First-principles data

Cu substituting for Ni at the coincidence interface of Si-terminated NiSi<sub>2</sub>(111) with N-terminated TiN(111), solute coverage 1 atom per 0.88 nm², 7:12 coincidence cell, 10.9° rotation, TiN strained -2.8% and -2.8% | DFT-r2SCAN (remark: not checked against measurements; an idealized interface, with no sites tried inside the TiN) | E<sub>seg</sub>,min (from a substitutional site in bulk NiSi<sub>2</sub>, negative if bound) -0.99 eV
P on the Si site at the Si-terminated NiSi<sub>2</sub>(111)/Si-terminated 3C-SiC(111) coincidence interface, most compressed Si site, solute density 1/1.13 nm⁻², coincidence cell 9:13, twist 13.9°, ε(SiC) = 2.9%, 2.9% | DFT-r2SCAN (remark: not checked against measurements; an idealized interface, with no sites tried inside the SiC) | segregation energy from substitutional solution in the NiSi<sub>2</sub> bulk (negative when the solute is bound) 0.13 eV
Mn_Si at the coincidence-site-lattice interface between Si-terminated NiSi<sub>2</sub>(111) and O-terminated α-quartz SiO<sub>2</sub>(0001), solute coverage 1 atom per 0.88 nm², 7:4 coincidence cell, 19.1° rotation, SiO<sub>2</sub> strained 2.4% and 2.4% | RPBE (remark: not checked against measurements; an idealized interface, with no sites tried inside the SiO2; the partner has distorted) | E<sub>seg</sub>,min (from a substitutional site in bulk NiSi<sub>2</sub>, negative if bound) 0.23 eV